Computed values

## tetragonal ZrOTe in P4/nmm, wavelength: 589
HSE06 with independent particles, at long wavelengths results
n(0) (HSE06, IPA): 3.08
long-wavelength birefringence in the independent-particle approximation with HSE06 bands: 0.491